crystal; case; method; shortest bond from adsorbate Rh to surface Rh [Å]; shortest bond from adsorbate Cl to surface Rh [Å]; Rh-Cl bond length within the adsorbate [Å]
RhCl on the (211) surface of rhodium precovered with 5.6 CO species per nm²; 1.07 nm² surface supercell; rev-vdW-DF2; 2.55; 2.42; 2.35